Simulation summary

We ran RPBE//rev-vdW-DF2 on the reaction SiH4* → SiH3* + H* on Mo(110) precovered with 10.7 O per nm² (1.12 nm² cell) (remark: not checked against measurements; an adsorbed state may be short-lived; it may split as it lands; the layer rearranges into a lower form than its reference; the layer rearranges into a higher form than its reference, and a lower one may exist; the layer has a lower arrangement that the search missed) and found that its ΔE of reaction with adsorbates at infinite separation is -0.77 eV.